Computed values

Crystal; Symmetry; Method; Result
Li3BiO4; I4/mmm; TM; electron effective mass 0.61 m_e
Mo₃Ru₄Ti; I4/mmm, #139; PBEsol; density of states within about 0.2 eV of the Fermi level 1.071 states/eV per atom